Computed values

Crystal, Symmetry, Functional, Width of the energy range where the principal components of Re ε differ in sign [eV], Average interband ε₂ between 800 and 2500 nm
Pd4CuZn5, P4/mmm, r²SCAN, 0.00, 27
CuAgSb, I4/mmm, r²SCAN, 0.00, 32
Ca3Mg9Zn2, Immm, r²SCAN, 0.00, 42
ZrNb5, Cmmm, r²SCAN, 0.00, 38